rev-vdW-DF2 predicts that a neutral lithium interstitial in monoclinic Ga3Al5N7As (space group Cm) (supercell of 32 atoms) (remark: doubtful: the cell may not be fully relaxed) has a density of states within about 0.4 eV of the Fermi level of 0.100 states/eV per atom. PBEsol predicts that a silicon dopant on a carbon site (site 2 of 2) in tetragonal W4C3 (space group I4/mmm) (1 of 15 replaced) has a density of states within about 0.4 eV of the Fermi level of 0.420 states/eV per atom. r2SCAN predicts that a nickel dopant on a cobalt site in hexagonal Ta9Co2S6 (space group P-62m) (1 of 4 replaced) has a density of states within about 0.4 eV of the Fermi level of 0.484 states/eV per atom. r2SCAN gives neutral antisite bismuth on the tin sublattice in monoclinic In5Sn2Bi4 (space group P2/m) (supercell of 33 atoms) a density of states within about 0.4 eV of the Fermi level of 0.452 states/eV per atom.